formula  case  method  remark  result
amorphous SiO₂ with an OH coverage of 4.1 nm⁻²  etch step (*O)3SiF + HF(g) → (*O)2SiF2 + *OH (HF breaking the Si-O back bond), one Si at the site coordinated before the step to F at 1.59 Å and O at 1.60, 1.63 and 1.63 Å, 1.45 nm² simulation cell  transition-state theory on RPBE//r²SCAN+rVV10  r2SCAN+rVV10 missed its lab check on barriers; one patch of a glass that a learned potential made; one site of one small amorphous model; the reference surface relaxed to a lower form; the surface is metastable, as it has a lower form  common logarithm of the reaction frequency per free site in s⁻¹ at 25 °C, gas supplied at 1 Torr -11.6; common logarithm of the reaction frequency per free site in s⁻¹ at 250 °C, gas supplied at 1 Torr -5.5; common logarithm of the reaction frequency per free site in s⁻¹ at 600 °C, gas supplied at 1 Torr -2.2; log10 of the unimolecular rate constant in s⁻¹ at 25 °C, adsorbed state to transition state -7.4; log10 of the unimolecular rate constant in s⁻¹ at 250 °C, adsorbed state to transition state 1.0; log10 of the unimolecular rate constant in s⁻¹ at 600 °C, adsorbed state to transition state 5.5
Cl-terminated Si(100)-(2×1), one Cl per dimer atom  etch step (*Ge)(*Si)SiCl2 + HCl(g) → (*Si)SiCl3 + *GeH (HCl breaking the Si-Ge back bond; once the site has reacted with 1 Cl2; Ge in place of one of the site's Si neighbours), lateral cell area of 1.18 nm²  transition-state theory on HSE06-D3(BJ)//r²SCAN+rVV10  r2SCAN+rVV10 missed its lab check on barriers; includes the strain of a crowded layer  common logarithm of the reaction frequency per free site in s⁻¹ at 25 °C, gas supplied at 1 Torr -19.9; common logarithm of the reaction frequency per free site in s⁻¹ at 250 °C, gas supplied at 1 Torr -10.2; common logarithm of the reaction frequency per free site in s⁻¹ at 600 °C, gas supplied at 1 Torr -4.9; log10 of the unimolecular rate constant in s⁻¹ at 25 °C, adsorbed state to transition state -13.1